- rhombohedral WNb3Se6 (space group R3, #146): DFT-r2SCAN volume 20.6 Å^3/atom